PBEsol on r²SCAN geometries gives an extra Y atom in amorphous Ta3N5 (Fermi level at mid-gap) (remark: not checked against measurements; a learned potential made the glass) a charge state with the lowest formation energy of 3 e. LAK on r²SCAN geometries predicts that an O atom (bonded to 2 In and 1 Ga; to 3 In and 1 Ga without the defect; 3.22 Å from the defect) at an O vacancy holding one H (charge +1; as H on metal; the missing O was bonded to 2 Ga and 1 Zn; nearest metals Ga at 1.8 Å, Zn at 1.9 Å, Ga at 2.8 Å, Ga at 3.2 Å and In at 3.5 Å) in amorphous mixed oxide of indium, gallium and zinc in the atomic proportions 10:1:1 (remark: such values missed their lab check; a learned potential made the glass) has a ¹⁷O quadrupolar coupling constant C_Q of 4.15 MHz. LAK on r²SCAN geometries predicts that an O atom (bonded to 2 In and 2 Zn; 3.24 Å from the defect) at interstitial H (charge -1; as H on metal; nearest metals Zn at 1.7 Å, In at 1.9 Å, Zn at 2.5 Å, Ga at 2.9 Å and In at 3.2 Å) in amorphous In-Ga-Zn oxide (In:Ga:Zn = 5:1:3) (remark: such values missed their lab check; a learned potential made the glass; usually not the lowest form at this charge) has a ¹⁷O quadrupolar coupling constant C_Q of 2.62 MHz. r²SCAN-D4/SMD//B3LYP-D4 gives the aqueous cleavage of the Si-O bond of Si(NH2)3-OSiH3 (a cluster model of silicon oxynitride) by HF with H3PO4 (3 further explicit waters, etchant at 1 mol/L, its parts already together, associative path) (remark: this method missed its lab check; in ωB97M-V/SMD it lies below a neighboring minimum, so is no barrier from that side) a ΔG(TS3, H transfer) vs. separated reactants at 25 °C of -75.5 kJ mol⁻¹. RPBE//rev-vdW-DF2 gives the reaction Mo(OH)Cl4* → MoOCl4* + H* on Si-terminated Mo5Si3(110) an E$_{a}$ from the adsorbed reactant of 0.87 eV. r²SCAN+rVV10//rev-vdW-DF2 gives the reaction Ir(C2H4)2(Cp)* → Ir(C2H4)(Cp)* + C2H4* on Ir(111) precovered with 1.9 (Cp) per nm² (1.61 nm² cell) (remark: the same calculation in rev-vdW-DF2 missed its lab check on clean surfaces' barriers; the layer has a lower arrangement that the search missed; the barrier may be too high, as the path starts above the reactants' lowest state) an E$_{a}$ from the adsorbed reactant of 1.41 eV and an apparent activation energy relative to the gas-phase reactant of 0.18 eV. optB86b-vdW on r²SCAN geometries predicts that Nb diffusion via vacancies in zirconium boride (ZrB$_{2}$) [#191] (on Zr's site, paired with a vacancy of Zr) (remark: not checked against measurements; may not be converged with the cell's size) has a solute–vacancy binding energy (positive = attractive) of 0.34 eV. HSE06 ΔSCF gives a Hf atom (bonded to 6 O at 1.98 to 2.26 Å; 2.6 Å from the defect's centre; 3.0 Å into the amorphous HfO2 from the interface) at interstitial H (charge +1; 0.7 Å into the amorphous HfO2 from the interface) in a stack of HfO$_{2}$ on In$_{3}$GaZn$_{2}$O$_{8}$ (both amorphous) (remark: atoms' shifts narrowly missed their lab check; one small model of the interface; the frozen core made Hf's shifts 21% too large in test molecules) an E$_{B}$(Hf 4f, with defect) − E$_{B}$(Hf 4f, same atom without defect) of 0.38 eV.